First-principles data

1. GeSnSiN4 (I212121): PBEsol theoretical E$_{gap}$ 1.63 eV
2. tantalum diantimonide (001) (C2/m), 7.1 Å film: PBEsol E$_{vac}$ − E$_{F}$ 4.71 eV
3. Ga$_{3}$Te$_{2}$Se, bismuth-for-selenium substitution (site 1 of 2) in a sheet, 16.7% Bi: PBE0@PBE max. atomic spin moment m$_{s}$ 0.132 μ_B
4. w-BN (P63mc), (11-20) surface, 5.1 Å film: SCAN (remark: doubtful: it includes the strain energy of another functional's geometry) surface energy 2.30 J m-2
5. ordered Na$_{0.5}$Li$_{0.5}$AlS$_{2}$ (11$\bar{2}$0) (P3m1), 9.6 Å film: HSE06@PBE theoretical E$_{gap}$ 3.40 eV
6. BiSbS$_{3}$ (R3m), isolated sheet, 3 layers: HSE06@PBE theoretical E$_{gap}$ 0.96 eV
7. ZrCuInBi (P4/nmm): PET-OMat-S (machine-learned potential) G$_{VRH}$ 27.99 GPa, VRH Young's modulus 75.79 GPa, elastic stiffness constant C$_{11}$ 131.7 GPa, elastic stiffness constant C$_{12}$ 66.52 GPa, elastic stiffness constant C$_{13}$ 69.44 GPa, elastic stiffness constant C$_{33}$ 108.2 GPa
8. ordered Hf$_{0.5}$Zr$_{0.5}$C (10$\bar{1}$0) (R$\bar{3}$m), 5.7 Å film: PBEsol E$_{vac}$ − E$_{F}$ 3.96 eV
9. ordered Mo$_{0.5}$W$_{0.5}$S$_{2}$ (P$\bar{6}$m2), antimony-for-molybdenum substitution, 1 in 4: PBE+D3(BJ) energy of substitution 5.40 eV
10. HfTi$_{2}$V$_{2}$N$_{5}$ (001) (Immm), 7.5 Å film: PBE E$_{vac}$ − E$_{F}$ 2.85 eV
11. magnesium germanium nitride (P3m1): r2SCAN+D3(BJ) incompressibility 148 GPa
12. ScHfZr3AlN2 (P3m1): SevenNet-l3i5 (machine-learned potential) V/N 17.0 Å³ per atom